Simulation summary

We ran binary-encounter-Bethe (BEB) theory on G0W0 levels//ωB97X-D3(BJ) on gaseous CrO2H2 (name: dihydridodioxochromium) (remark: not checked against measurements) and found that its electron-impact total ionization cross section (TICS) at 15 eV is 0.463 Å², its electron-impact total ionization cross section (TICS) at 20 eV is 2.00 Å², its electron-impact total ionization cross section (TICS) at 30 eV is 4.17 Å², its electron-impact total ionization cross section (TICS) at 50 eV is 6.22 Å², its electron-impact total ionization cross section (TICS) at 70 eV is 6.93 Å² and its electron-impact total ionization cross section (TICS) at 100 eV is 7.13 Å².

When gaseous TaF5(C2H4) (name: (ethylene)pentafluorotantalum) is calculated with binary-encounter-Bethe (BEB) theory on G0W0 levels//ωB97X-D3(BJ) (remark: not checked against measurements), the electron-impact total ionization cross section (TICS) at 15 eV is 0.269 Å², the electron-impact total ionization cross section (TICS) at 20 eV is 2.60 Å², the electron-impact total ionization cross section (TICS) at 30 eV is 7.24 Å², the electron-impact total ionization cross section (TICS) at 50 eV is 11.9 Å², the electron-impact total ionization cross section (TICS) at 70 eV is 13.8 Å² and the electron-impact total ionization cross section (TICS) at 100 eV is 14.5 Å².

We ran binary-encounter-Bethe (BEB) theory on G0W0 levels//ωB97X-D3(BJ) on gaseous VO2F (name: fluorodioxovanadium) (remark: not checked against measurements) and found that its electron-impact total ionization cross section (TICS) at 15 eV is 0.366 Å², its electron-impact total ionization cross section (TICS) at 20 eV is 1.81 Å², its electron-impact total ionization cross section (TICS) at 30 eV is 4.01 Å², its electron-impact total ionization cross section (TICS) at 50 eV is 6.26 Å², its electron-impact total ionization cross section (TICS) at 70 eV is 7.17 Å² and its electron-impact total ionization cross section (TICS) at 100 eV is 7.53 Å².

We ran binary-encounter-Bethe (BEB) theory on Hartree-Fock orbitals with an ωB97M-V threshold on gaseous NbF5(NCMe) (name: (acetonitrile)pentafluoroniobium) (remark: not checked against measurements; its ionization threshold is unsure) and found that its electron-impact total ionization cross section (TICS) at 15 eV is 0.0736 Å², its electron-impact total ionization cross section (TICS) at 20 eV is 1.37 Å², its electron-impact total ionization cross section (TICS) at 30 eV is 5.57 Å², its electron-impact total ionization cross section (TICS) at 50 eV is 10.1 Å², its electron-impact total ionization cross section (TICS) at 70 eV is 12.1 Å² and its electron-impact total ionization cross section (TICS) at 100 eV is 13.0 Å².

When gaseous BO2 (name: boron dioxide) is calculated with binary-encounter-Bethe (BEB) theory on G0W0 levels//ωB97X-D3(BJ) (remark: not checked against measurements), the electron-impact total ionization cross section (TICS) at 15 eV is 0.0998 Å², the electron-impact total ionization cross section (TICS) at 20 eV is 0.896 Å², the electron-impact total ionization cross section (TICS) at 30 eV is 2.30 Å², the electron-impact total ionization cross section (TICS) at 50 eV is 3.73 Å², the electron-impact total ionization cross section (TICS) at 70 eV is 4.25 Å² and the electron-impact total ionization cross section (TICS) at 100 eV is 4.40 Å².

When gaseous ZrF4(CO) (name: carbonyltetrafluorozirconium) is calculated with binary-encounter-Bethe (BEB) theory on G0W0 levels//ωB97X-D3(BJ) (remark: not checked against measurements), the electron-impact total ionization cross section (TICS) at 15 eV is 0.0249 Å², the electron-impact total ionization cross section (TICS) at 20 eV is 1.67 Å², the electron-impact total ionization cross section (TICS) at 30 eV is 5.03 Å², the electron-impact total ionization cross section (TICS) at 50 eV is 8.69 Å², the electron-impact total ionization cross section (TICS) at 70 eV is 10.3 Å² and the electron-impact total ionization cross section (TICS) at 100 eV is 11.1 Å².

When gaseous MoMeF5 (name: pentafluoro(methyl)molybdenum) is calculated with binary-encounter-Bethe (BEB) theory on G0W0 levels//ωB97X-D3(BJ) (remark: not checked against measurements), the electron-impact total ionization cross section (TICS) at 15 eV is 0.229 Å², the electron-impact total ionization cross section (TICS) at 20 eV is 2.22 Å², the electron-impact total ionization cross section (TICS) at 30 eV is 6.24 Å², the electron-impact total ionization cross section (TICS) at 50 eV is 10.4 Å², the electron-impact total ionization cross section (TICS) at 70 eV is 12.2 Å² and the electron-impact total ionization cross section (TICS) at 100 eV is 12.9 Å².